DFT-r2SCAN gives Sc-doped wurtzite AlN with Sc on 29.2% of cation sites (stress-free, Al34Sc14N48 SQS supercell, one configuration, monodomain) a stiffness coefficient C11 of 322 GPa, a stiffness coefficient C12 of 145 GPa, a stiffness coefficient C13 of 129 GPa, a stiffness coefficient C33 of 237 GPa and a stiffness coefficient C44 of 104 GPa.
r2SCAN+rVV10 gives BuSH adsorbed on dried amorphous SiO2, with strained, exposed Si and 1.4 free OH per nm² (molecular adsorption, coverage 0.69 nm⁻²) (remark: one small patch, and a learned potential made the glass; the surface is metastable, as it has a lower form) a shortest S-Si bond length between adsorbate and surface of 2.34 Å.
ωB97M-V/SMD//B3LYP-D4 predicts that the HF-aided reaction of Si(NH2)3-NH2 (SiN cluster model) with liquid water to break the Si-N bond (1 M etchant, 3 more waters treated explicitly, associative channel) (remark: this method missed its lab check) has a ΔE_elec of adduct IM4 relative to the isolated reactants of -78.4 kJ/mol, a third transition-state electronic energy for 2 hydrogen transfers, referenced to infinitely separated reactants of -71.0 kJ/mol, an electronic energy ΔE of intermediate 5 (adduct) with respect to the free reactants of -146.3 kJ/mol, a ΔE_elec of TS4 (Si–N cleavage) vs. separated reactants of -103.7 kJ/mol and an electronic energy of the post-reaction complex with respect to the separated reactants of -185.3 kJ/mol.
r2SCAN ΔSCF gives a Ga vacancy neighboring Ga-site Si in Ga1 In1 O4 Zn1 [P2/m, no. 10] (Ga and Zn ordered in rows, charge -2, atom: Si with 4 O at 1.60 to 1.68 Å, part of the defect) (remark: such values missed their lab check; the frozen core may make Si's shifts 10 to 20% too large) a Si 2p binding energy minus that of silicon substituting for gallium in charge state +1 of -1.22 eV, an initial-state contribution to the Si 2p core-level shift relative to substitutional Si on the Ga site in charge state +1 of -1.26 eV and a final-state relaxation contribution to the Si 2p BE shift (reference: Si on the Ga sublattice at charge +1) of 0.04 eV.
DFT (LDA) gives Al- and V-codoped o-HfO2 (Pca2₁), Al at 6.25% and V at 6.25% of the cation sublattice (fully relaxed, single Hf28Al2V2O64 SQS) (remark: not checked against measurements; uncertain, as one strain is very soft) a bulk modulus (Voigt–Reuss–Hill average) of 205 GPa and a polycrystalline shear modulus in the Hill approximation of 102 GPa.
r2SCAN-D4//ωB97X-D3(BJ) predicts that gaseous TeI (name: tellurium monoiodide) (remark: not checked against measurements) has a vertical IP of 8.29 eV, an adiabatic ionisation potential (AIP) of 8.32 eV and an EA_ad of 2.27 eV.
transition-state theory on ωB97M-V//r2SCAN+rVV10 predicts that the reaction [C5H7O2]* + Mo(MeCp)(CO)2(NO) → [C5H7O2]Mo(MeCp)(CO)(NO)* + CO (Mo(MeCp)(CO)2(NO) = dicarbonyl(methylcyclopentadienyl)(nitrosyl)molybdenum) at a full inhibitor layer of acetylacetone (enol) (bound by Hacac + OH* → C5H7O2* + H2O; 3.6 per nm²), less one molecule per cell, on a-Al2O3 with a surface OH coverage of 7.2 per nm² (cell footprint 1.11 nm², gas pressure set to 10 Pa) (remark: not checked against measurements; an unconfirmed saddle; one patch of a glass that a learned potential made; the slab has a lower form; with estimated vibrations) has a log10[k(250 °C)/s⁻¹] for the adsorbed precursor state reacting of -9.5.
harmonic transition-state theory on optB88-vdW//rev-vdW-DF2 predicts that the reaction NH3* + F* → NH2* + HF* on Mo(110) precovered with 10.7 F per nm² (cell cross-section 1.12 nm^2) (remark: the same calculation in rev-vdW-DF2 missed its lab check on clean surfaces' barriers; the layer rearranges into a higher form than its reference, and a lower one may exist; the layer has a lower arrangement that the search missed) has a 200 °C forward rate constant per site at unit coverages, log10(k/s⁻¹) of 1.3, a 300 °C forward rate constant per site at unit coverages, log10(k/s⁻¹) of 3.3 and a 400 °C forward rate constant per site at unit coverages, log10(k/s⁻¹) of 4.6.
ωB97X-D3(BJ) predicts that the product complex of the gas-phase silylation RhCl(PF3)2 + Si2H6 → Rh(SiH3)(PF3)2 + SiH3Cl (singlet) has an entropy difference ΔS vs. free reactants (298 K, 1 bar) of -173.2 J/(mol K), a r_Rh–Si (extra reactant–reactant bond) of 2.30 Å, a Mayer bond order of the additional Rh–Si bond between the two reactants of 0.86, a r_Rh–H (extra reactant–reactant bond) of 1.65 Å, a Mayer bond order of the additional Rh–H bond between the two reactants of 0.56 and a r_P–Si (extra reactant–reactant bond) of 3.09 Å.
DLPNO-CCSD(T)/CBS//B3LYP-D4 plus ωB97M-V/SMD solvation predicts that the aqueous cleavage of the Si-Sb bond of SiH2(OH)-SbH2 (a cluster model of antimony-doped silicon) by OH⁻ (1 M etchant, 3 more waters treated explicitly, direct channel with no intermediate adduct, distinct from the lowest-lying path found) (remark: this method missed its lab check) has a Gibbs free energy barrier at 25 °C (largest rise from the reactants or any preceding minimum) of 69.2 kJ/mol.
DFT-PBEsol gives a 2-atom Rh cluster on Rh(111) (lowest heaped or upright form) a shortest intracluster Rh–Rh distance of 2.21 Å, a shortest interatomic distance to Rh in the surface of 2.42 Å, a cluster charge by Bader (QTAIM) partitioning of 0.06 e, a sum of the Hirshfeld spin moments of the cluster atoms of 1.5 μ_B and a cluster adhesion energy referenced to the unrelaxed gas-phase cluster in its supported shape (positive means bound) of 4.03 eV.
binary-encounter-Bethe (BEB) theory on Hartree-Fock orbitals with an ωB97M-V threshold gives gaseous Mo(NCMe) (name: (acetonitrile)molybdenum) (remark: not checked against measurements; Hartree-Fock's electronic state may differ from DFT's) a 50 eV total electron ionisation (EI) cross-section of 11.9 Å², a 70 eV total electron ionisation (EI) cross-section of 12.4 Å², a 100 eV total electron ionisation (EI) cross-section of 12.0 Å², a 200 eV total electron ionisation (EI) cross-section of 9.52 Å², a 500 eV total electron ionisation (EI) cross-section of 5.60 Å² and a 1000 eV total electron ionisation (EI) cross-section of 3.40 Å².
DFT-r2SCAN gives a N interstitial in monoclinic Ga2O3 (total spin moment of 1 μB in the 0 charge state and 0 μB in the -1 charge state, with a metastable structure in the -1 charge state) (remark: a lower electronic state was found; the host also self-traps holes; such values missed their lab check) a PL band width W(0 K) for hole capture by the -1 state of 0.53 eV.
detailed balance with unit sticking on r2SCAN+rVV10//rev-vdW-DF2 predicts that adsorbed N2 on the silicon-terminated (210) surface of HfSi (indexed with b < c < a) (remark: the same calculation in rev-vdW-DF2 missed its lab check on binding energies) has a log10 k_des(200 °C) in s⁻¹ of 7.5, a log10 k_des(300 °C) in s⁻¹ of 8.8 and a log10 k_des(400 °C) in s⁻¹ of 9.6.
ωB97X-D3(BJ) predicts that the abstraction RhH(CO)4(g) + CH3(g) → Rh(CO)4(g) + CH4(g) has a Rh–H interatomic distance for the bond that reacts in the first reactant of 1.58 Å, a Mayer bond index for the Rh-H bond that reacts in the first reactant of 0.78 and a Hirshfeld charge q_Rh in reactant 1 of 0.16 e.
r2SCAN+SOC gives Au1 In1 Y1 [P-62m, no. 189] (at the r2SCAN equilibrium geometry) a mean Fermi velocity vF of 5.65 ×10⁵ m/s.
DFT-HSE06 gives V_O+NH near the interface of amorphous Al2O3 on amorphous InGaZnO4 (5.1 Å into the a-Al2O3 from interface 1) (remark: one site in one model) a net spin moment, q = 0 of 0.00 μ_B.
HSE06 on r2SCAN geometries predicts that Si3Ge (P-4m2) doped with phosphorus to 1.5×10²¹ atoms/cm³ (occupying 4.17% of the Si sites) (ordered alloy, periodic array of neutral dopants, site beside 4 Si, at the undoped r2SCAN lattice, site symmetry -42m, no spin-orbit coupling) (remark: not checked against measurements) has a calculated undoped band-gap energy Eg0 of 0.905 eV.
r2SCAN ΔSCF on r2SCAN+rVV10 geometries gives a surface Hf atom (bonded to 6 O, and to N of the adsorbate; 0.8 Å below the adsorbate-free surface's top heavy atom; one of 2 alike) beside intact adsorbed Hf(NEtMe)4 on bare monoclinic HfO2(-111) (coverage 0.76 per nm²) (remark: its lab check passed, but had no case like this; less sure for a transition metal in a compound) a XPS chemical shift of Hf 4f7/2 from the substrate component of -0.24 eV, an initial-state contribution to the Hf 4f7/2 core-level shift relative to the substrate peak of -0.21 eV and a relaxation contribution to the Hf 4f7/2 chemical shift with respect to the substrate peak of -0.03 eV.
ωB97X-D3(BJ) gives the gas-phase insertion MoH2Cp2 + SiCl2 → MoH(SiHCl2)Cp2 a product Mo-H distance for the bond that was broken of 3.38 Å, a Mayer bond order of the broken Mo-H bond in the product of 0.00, a d(Mo–Si) of the new bond in the product of 2.44 Å, a MBO(Mo–Si) for the new bond in the product of 0.91, a d(Si–H) of the new bond in the product of 1.48 Å and a MBO(Si–H) for the new bond in the product of 0.93.
RPBE//r2SCAN+rVV10 predicts that the reaction BH3(g) → BH2* + H* (dissociative adsorption; BH2 goes to the Sn atom and H to the Ge atom) at the two atoms of one dimer (bare Ge and bare Sn) on clean Ge(001)-2×1 (2.56 nm² cell) (remark: r2SCAN+rVV10 missed its lab check on barriers) has an apparent activation energy (TS relative to the separated reactants) of -0.40 eV and a reverse barrier of 0.19 eV.
ωB97X-D3(BJ) predicts that gaseous MnCl(CO)2⁻ (quartet, anion of: dicarbonylchloromanganese) (remark: a ground state's spin is unsure) has a zero-point energy EZP of 0.417 eV, a minimum harmonic frequency ω_min of 72 cm⁻¹ and a harmonic wavenumber of the highest-frequency mode of 1980 cm⁻¹.
ωB97M-V//ωB97X-D3(BJ) predicts that gaseous SnH(NH2)3 (name: triamidohydridotin) (remark: not checked against measurements; the ion is at best metastable) has an EA_ad of -0.11 eV and a vertical detachment energy of the anion of 1.38 eV.
r2SCAN-D4//ωB97X-D3(BJ) gives the gas-phase dissociative ionization e⁻ + GaMe2(SiCl3) → GaMe(SiCl3)⁺ + CH3 + 2 e⁻ (remark: not checked against measurements) a thermochemical reaction threshold ΔE(0 K) of 9.45 eV.